Simulation summary

| formula | symmetry | method | atomic volume [Å^3/atom] |
|---|---|---|---|
| BaMgGa₃ | I-4m2 | hybrid DFT (HSE06) | 23.9 |